DFT results

A neutral Hg vacancy (site 2 of 3) in Hg3Zn2SeTe4 (space group Imm2) (30-atom cell) was studied in HSE06 hybrid DFT (remark: doubtful: the run may have ended in a false, metastable or unconverged electronic or spin state), where its calculated largest energy gap near the Fermi level equals 0.758 eV and its calculated HOMO-LUMO gap equals 0.000 eV.
A neutral N vacancy (4-fold site) in Al3NP2 (space group P3m1) (36-atom cell) was studied in r2SCAN meta-GGA, where its calculated largest energy gap near the Fermi level equals 0.344 eV and its calculated HOMO-LUMO gap equals 0.000 eV.
Within BLYP, Al_In[0] (site 2 of 2) in InAl2N3 (space group R3) (24-atom cell) is found to have a calculated largest energy gap near the Fermi level of 2.228 eV and a calculated HOMO-LUMO gap of 2.228 eV.
Sb substituting for Lu in M'-type LuTaO4 (1 in 4) was studied in optPBE-vdW, where its calculated largest energy gap near the Fermi level equals 2.812 eV and its calculated HOMO-LUMO gap equals 2.812 eV.
LiTiNO (space group Pmmn) was studied in HSE06 hybrid DFT, where its calculated largest energy gap near the Fermi level equals 2.252 eV and its calculated HOMO-LUMO gap equals 2.252 eV.
Within HSE06 hybrid DFT, V_As[0] (site 3 of 4) in In3Ga2As4Sb (space group Cm) (30-atom cell) is found to have a calculated largest energy gap near the Fermi level of 0.755 eV and a calculated HOMO-LUMO gap of 0.000 eV.
Within DD-r2SCANH, Tl_Rb[0] in RbTlS (space group R3m) (36-atom cell) is found to have a calculated largest energy gap near the Fermi level of 2.865 eV and a calculated HOMO-LUMO gap of 2.865 eV.
A neutral O vacancy (site 1 of 10) in Ta3NbO10 (space group P1) (28-atom cell) was studied in HSE06 hybrid DFT, where its calculated largest energy gap near the Fermi level equals 2.431 eV and its calculated HOMO-LUMO gap equals 1.861 eV.